First-principles data

Calculations on ZnPt2In (Pmm2) with SevenNet-0 (machine-learned potential) (remark: without LO-TO splitting) yield a highest Γ-point phonon frequency of 182 1/cm. With DFT-LDA, we obtain for Sr2Bi2O7 (Imma) (remark: doubtful: it includes the strain energy of another functional's geometry) an E_form of -2.07 eV per atom. Calculations on HfNbRuZn (I4/mmm) ([001], [110] shear strain component = +3.38%) with r2SCAN meta-GGA yield an average nearest-neighbor distance ⟨d_NN⟩ of 2.730 angstrom, a smallest first-neighbour distance of ruthenium of 2.703 angstrom and a distance from Ru to its farthest first-shell neighbor of 2.801 angstrom. Calculations on In4N3As (P3m1) with r2SCAN meta-GGA yield a minimum optical phonon frequency ω_min at the Γ point (imaginary modes negative) of 36.56 1/cm. With HSE06 hybrid DFT, we obtain for LT-TiPtGe (under biaxial strain of +1.6% in the (001) plane, other dimensions fixed) a calculated direct gap E_g,dir of 2.494 eV, a strain energy of 10.61 meV per atom and an average in-plane normal stress (+ tensile, − compressive) of 5.581 GPa. Calculations on C2GeSi2 (R-3m) with HSE06 hybrid DFT yield a mean density of states in a window of roughly ±0.2 eV centred on E_F of 0.138 states/eV per atom. With HSE06 hybrid DFT, we obtain for CuScSn (P63mc) (on the lattice of CuTiSn) a calculated electronic band gap of 0.00 eV. With r2SCAN meta-GGA, we obtain for BaSeO4 (barium selenate) (I4_1/amd) a minimum optical phonon frequency ω_min at the Γ point (imaginary modes negative) of 62.89 1/cm.